Calculated properties

We ran PBEsol+DMFT on an yttrium dopant on a titanium site (YTi) in ilmenite-type TiNiO3 (1 in 8) (remark: not the ground state) and found that its max. long-lived d moment (PM state) is 1.844 Bohr magnetons and its maximum instantaneous local moment of a d shell is 1.892 Bohr magnetons.